Simulation summary

- PbAs2S12 [P1]: PBE theoretical electronic band gap 1.67 eV